Computed values

1. bare CoSi2(111), ending in a Si-Co-Si trilayer, F atom (bonded to Mo, and to Si of the surface; one of 3 alike) of intact adsorbed MoF6, coverage 0.91 per nm²: PBEsol ΔSCF on r2SCAN+rVV10 geometries (remark: not checked against measurements; partly dissociated, with a bond stretched by over 18%; at best metastable, as a reacted form is lower) F 1s BE shift (after adding the work function of the surface without adsorbates, reference: F attached to Mo in MoF₆ vapor) -2.15 eV
2. cubic Y₂O₃ in No. 206, F dopant on an O site adjacent to a Si dopant on an Y site, charge -2, on the Y site with 6 O at 2.25 to 2.33 Å, atom: F with 3 Y at 2.19 to 2.39 Å and 4 O at 2.69 to 2.76 Å, part of the defect: r2SCAN ΔSCF (remark: such values missed their lab check, which had only other elements) F 1s core-level binding energy shift relative to substitutional F on the O site in charge state +1 -2.08 eV, initial-state term of ΔE_B(F 1s) (reference: F on the O site, defect charge +1) -1.95 eV, F 1s XPS shift due to final-state effects (referenced to fluorine substituting for oxygen in the +1 charge state) -0.13 eV